evGW0@r²SCAN predicts that YScIn$_{2}$N$_{4}$ (Pmm2) (-1% uniaxial strain along [001]) has a calculated direct band gap of 2.567 eV.

PET-OMat-S (machine-learned potential) predicts that MgNi (P4/mmm) has a cell volume per atom of 14.0 Å3/atom.

DFT (r2SCAN) predicts that In$_{2}$Ga$_{5}$P$_{6}$Sb (R3m) has a cell volume per atom of 22.9 Å3/atom.

DFT (r2SCAN) predicts that ordered K$_{1.5}$Rb$_{0.5}$GeAs$_{2}$ (Cm) (+1% uniaxial strain along [100]) has a longest Rb–X distance (X = first-shell neighbor) of 3.643 angstrom and an average strain perpendicular to the loading direction of -0.231 %.

evGW0@r²SCAN predicts that ordered Ga$_{0.4}$Al$_{0.6}$P$_{0.8}$As$_{0.2}$ (Imm2) has a calculated band gap of 2.18 eV.

DFT (PBEsol) gives ordered Sn$_{0.25}$Ge$_{1.75}$C (P3m1) (-0.5% uniaxial strain along [11-20]) a cell volume per atom of 15.8 Å3/atom.

r²SCANh gives ordered AlP$_{0.5}$As$_{0.5}$ (P$\bar{4}$m2) (+2.4% uniaxial strain along [001]) a calculated direct band gap of 2.350 eV.

HSEsol gives ordered VW$_{0.5}$Mo$_{0.5}$ (Fm$\bar{3}$m) (at 1.5 GPa) a N(E) within ~0.2 eV of E$_{F}$ of 0.589 states/eV per atom and an avg. Fermi velocity v$_{F}$ of 7.450 10⁵ m/s.

DFT (r2SCAN) gives Hf$_{2}$Ge (I4/mcm) (-1% biaxial strain in the (001) plane) a minimum optical phonon frequency ω$_{min}$ at the Γ point (imaginary modes negative) of 95.49 1/cm.

DFT (PBEsol) gives Sr$_{3}$S$_{2}$Te (P$\bar{3}$m1) a formation energy per atom of -2.02 eV/atom.

DFT (PBEsol) predicts that MgNi$_{2}$Si$_{2}$ (I4/mmm) has an elastic stiffness constant C$_{33}$ of 223.2 GPa, an elastic stiffness constant C$_{44}$ of 31.65 GPa, a Drude ħω_p (rms average over x, y and z) of 5.377 eV, a basal-plane Drude plasma energy ħω_p of 5.332 eV, a c-axis Drude plasma frequency of 5.466 eV and a direction-averaged ρλ of 10.01 10⁻¹⁶ Ω m².

MS2 gives La$_{2}$PtAl$_{3}$ (R$\bar{3}$m) a cell volume per atom of 20.7 Å3/atom.

DFT (r2SCAN) predicts that AgIn5 (P4/mmm) has a cell volume per atom of 24.4 Å3/atom.

hybrid DFT (HSE06) predicts that 211 MAX phase V$_{2}$AlC (-3% uniaxial strain along [11-20]) (remark: without LO-TO splitting) has a highest phonon wavenumber at q = 0 (without LO–TO splitting) of 747 1/cm.

SevenNet-0 (machine-learned potential) predicts that Sr3GaPO3 (P63/mmc) has a formation energy per atom of -1.92 eV/atom.

optB88-vdW predicts that Mg$_{3}$Cd$_{3}$Se$_{5}$Te (P3m1) has a calculated direct band gap of 0.432 eV.

vdW-DF-C09 predicts that Fe$_{2}$BiNbO$_{6}$ (R3) has a total magnetic moment per atom of 0.80 Bohr magnetons per atom.

DFT (r2SCAN) predicts that ZrPtSi2 (R-3m) (remark: without LO-TO splitting) has a highest phonon wavenumber at q = 0 (without LO–TO splitting) of 342 1/cm.

TM gives Ba$_{2}$SrSc$_{4}$O$_{9}$ (R$\bar{3}$m) (remark: doubtful) a m$_{e}$* of 1.79 mₑ.

PET-MAD-S 1.6+D3(BJ) (machine-learned potential) predicts that Cd$_{2}$HgZn$_{3}$S$_{6}$ (P3m1) (+2% biaxial strain in the (10-10) plane) has a cell volume per atom of 22.5 Å3/atom.

DFT (PBEsol) gives InAl$_{2}$NP$_{2}$ (Cm) a N(E) within ~0.2 eV of E$_{F}$ of 0.024 states/eV per atom, a shear modulus (VRH average) of 48.73 GPa, a Hill Young's modulus E$_{H}$ of 125.7 GPa, a Poisson's ratio ν$_{H}$ in the Hill approximation of 0.289, an empirically predicted hardness H$_{V}$ of 7.358 GPa and a speed of sound (longitudinal, polycrystalline) of 6.586 km/s.

DFT-LDA predicts that Cu$_{2}$Sn (Fm$\bar{3}$m) has a calculated band gap of 0.00 eV.

DFT (r2SCAN) gives Sc3LiAl2 (P4/mmm) a minimum optical phonon frequency ω$_{min}$ at the Γ point (imaginary modes negative) of 110.4 1/cm.

DFT (r2SCAN) gives beta-cristobalite-type GeO$_{2}$ (I$\bar{4}$2d) (+1% biaxial strain in the (001) plane) a relative change in the (001) interplanar spacing of -0.870 %.